Simulation summary

Cu2InYO4 (P-3m1) (1/1 superlattice) was studied in PET-OMAD-S+D3(BJ) (machine-learned potential), where its volume equals 14.1 Å3/atom.
HgCs2Po2 (C2/m) was studied in PET-MAD-S 1.6 (machine-learned potential) (remark: doubtful: it relaxed to a cell whose proportions differ from the given one's by over 8%), where its E_f equals -0.79 eV/atom.
Hg3ZnS2Te2 (R3m) was studied in Stillinger-Weber (force field), where its C44 equals 18.01 GPa, its Poisson's ratio from the Hill-averaged bulk and shear moduli equals 0.350, its longitudinal wave speed c_L in a polycrystal equals 3.279 km/s, its polycrystalline transverse sound velocity equals 1.576 km/s and its Debye temperature Θ_D from the average sound velocity equals 174.2 K.
Within HSE12s, Zr2WAu (Fm-3m) is found to have a calculated bandgap energy of 0.00 eV.
Within PBEsol, Ge2Nb2O7 (C2/m) is found to have a calculated lowest direct band-gap energy E_dir of 1.711 eV.
Within r²SCAN, CuRuNb (P6_3/mmc) is found to have a volume of 14.3 Å3/atom.
WMo2 (Fmmm) was studied in revTPSS (remark: doubtful: it includes the strain energy of another functional's geometry), where its E_f equals 0.01 eV/atom.
Within mBEEF, GaInB2As4 (Amm2) is found to have a volume of 19.1 Å3/atom.